## amorphous Al0.63Si0.37O0.67N0.67
r2SCAN+rVV10 results
remark: a learned potential made the glass
density ρ: 3.06 g/cm^3

## amorphous Si0.91B0.09O1.02N0.62
r2SCAN+rVV10 results
remark: a learned potential made the glass
density ρ: 2.436 g/cm^3
Young's modulus of elasticity: 110.699 GPa
average coordination number of the cations: 3.875
average nearest-neighbor bond length: 1.659 Å
formation energy: -2.074 eV atom⁻¹

## amorphous Fe57B20P13Co10
r2SCAN results
remark: a learned potential made the glass
density ρ: 7.01 g/cm^3

## amorphous Ge34As15Se51 (at.%)
r2SCAN+rVV10 results
remark: a learned potential made the glass
density ρ: 4.54 g/cm^3